{"compound": "Sn3AgPd5", "space_group": "P6_3/mcm", "system": "(10-10) slab, d_slab = 13.7 Å", "method": "HSE06", "E_vac − E_F [eV]": 4.70}
{"compound": "GaInSeTe", "system": "Pb replacing In (PbIn) in a sheet, sublattice concentration 1/9", "method": "r2SCAN", "remark": "doubtful", "E_vac − E_F [eV]": 4.46}
{"compound": "CuIrSr2O6", "space_group": "I4/m", "system": "(100) slab, d_slab = 8.0 Å", "method": "r2SCAN", "remark": "not the ground state", "E_vac − E_F [eV]": 5.22}
{"compound": "Au4Pd2Ca", "space_group": "I4/mmm", "system": "(101) slab, d_slab = 4.2 Å", "method": "r2SCAN", "E_vac − E_F [eV]": 5.05}
{"compound": "Rh3Cu7", "space_group": "C2/m", "system": "(110) surface, 14.1 Å film", "method": "BEEF-vdW", "E_vac − E_F [eV]": 4.90}
{"compound": "Nb2Zr3N5", "space_group": "C2/m", "system": "(100) slab, d_slab = 9.2 Å", "method": "r2SCAN+D3(BJ)-ATM+SOC", "E_vac − E_F [eV]": 4.38}
{"compound": "NiPd5GeSi2", "space_group": "Amm2", "system": "(010) slab, d_slab = 11.3 Å", "method": "HSE06", "E_vac − E_F [eV]": 4.63}
{"compound": "ordered SnS0.25Se1.75", "system": "Cl replacing Se (ClSe) (site 7 of 7) in a sheet, sublattice concentration 1/21", "method": "r2SCAN+rVV10", "remark": "doubtful", "E_vac − E_F [eV]": 5.08}
{"compound": "Ga2CoRu", "space_group": "Fm-3m", "system": "(110) slab, d_slab = 6.2 Å", "method": "PBEsol", "E_vac − E_F [eV]": 4.84}
{"compound": "Zn3YMg3", "space_group": "P6_3/m", "system": "(0001) slab, d_slab = 9.1 Å", "method": "r2SCAN", "E_vac − E_F [eV]": 3.70}
{"compound": "Pd2Pt3", "space_group": "I4/mmm", "system": "(110) slab, d_slab = 7.8 Å", "method": "r2SCAN+SOC", "E_vac − E_F [eV]": 5.38}
{"compound": "CaAuZn2", "system": "(010) film, about 10 Å thick (on the ordered crystal's own axes), with Sr for the outermost Ca", "method": "BEEF-vdW", "E_vac − E_F [eV]": 2.65}
{"compound": "CuRhZrSi2", "space_group": "I-4m2", "system": "(100) slab, d_slab = 7.5 Å", "method": "r2SCAN+SOC", "E_vac − E_F [eV]": 4.45}
{"compound": "Cr2W3", "space_group": "P4/mmm", "system": "(101) slab, d_slab = 11.9 Å", "method": "r2SCAN", "E_vac − E_F [eV]": 4.24}
{"compound": "Fe4MoHf5", "space_group": "P4/mmm", "system": "(110) slab, d_slab = 4.4 Å", "method": "r2SCAN+rVV10", "E_vac − E_F [eV]": 4.05}
{"compound": "Rh6Nb7", "space_group": "R-3m", "system": "(10-11) slab, d_slab = 4.4 Å", "method": "r2SCAN+SOC", "E_vac − E_F [eV]": 4.10}
{"compound": "RhIr2Cr", "space_group": "I-4m2", "system": "(100) slab, d_slab = 3.8 Å", "method": "PBEsol", "remark": "doubtful: this method may have relaxed the cell to another structure than the given one", "E_vac − E_F [eV]": 5.05}
{"compound": "Ni4Co", "space_group": "I4/m", "system": "(110) slab, d_slab = 11.6 Å", "method": "TM", "E_vac − E_F [eV]": 4.49}
{"compound": "In4AuNi", "space_group": "P4/mmm", "system": "(101) slab, d_slab = 7.3 Å", "method": "PBEsol", "E_vac − E_F [eV]": 4.18}
{"compound": "Ir2NbTiY", "space_group": "I-4m2", "system": "(100) slab, d_slab = 8.6 Å", "method": "r2SCAN", "E_vac − E_F [eV]": 4.02}
{"compound": "Ga2Rh3Mn", "space_group": "P-3m1", "system": "(11-20) slab, d_slab = 8.5 Å", "method": "r2SCAN", "E_vac − E_F [eV]": 4.61}
{"compound": "Ni5Ti3", "space_group": "P4/mmm", "system": "(110) slab, d_slab = 6.5 Å", "method": "PBEsol", "E_vac − E_F [eV]": 4.39}
{"compound": "HgBi2", "space_group": "P-3m1", "system": "(10-10) surface, 11.7 Å film", "method": "r2SCAN", "E_vac − E_F [eV]": 4.25}
{"compound": "NiNbGe2", "space_group": "P4/nmm", "system": "(100) surface, 11.0 Å film", "method": "HSE06", "remark": "doubtful", "E_vac − E_F [eV]": 4.39}
{"compound": "MnP-type platinum monogermanide", "system": "(110) slab, d_slab = 9.4 Å", "method": "WC", "E_vac − E_F [eV]": 4.66}
{"compound": "Al2CuNi2Pt", "space_group": "P4mm", "system": "(110) slab, d_slab = 4.1 Å", "method": "r2SCAN", "E_vac − E_F [eV]": 4.95}
{"compound": "CuNb2", "space_group": "I4/mcm", "system": "(101) slab, d_slab = 9.5 Å", "method": "PBEsol", "E_vac − E_F [eV]": 4.23}
{"compound": "Cu2Ca3O4Br2", "space_group": "I4/mmm", "system": "sheet, thickness 1 layer", "method": "r2SCAN+D3(BJ)", "E_vac − E_F [eV]": 5.72}
{"compound": "RuMgO4", "space_group": "P2/c", "system": "(001) slab, d_slab = 10.1 Å", "method": "r2SCAN", "E_vac − E_F [eV]": 5.92}
{"compound": "NiNbAs", "space_group": "Pnma", "system": "(100) slab, d_slab = 9.4 Å", "method": "TM", "E_vac − E_F [eV]": 4.88}
{"compound": "ZnRh2Y2", "space_group": "Immm", "system": "(100) slab, d_slab = 10.2 Å", "method": "r2SCAN", "E_vac − E_F [eV]": 3.44}
{"compound": "Zn5La4Ca", "space_group": "P4/mmm", "system": "(110) slab, d_slab = 10.4 Å", "method": "HSE06", "E_vac − E_F [eV]": 2.97}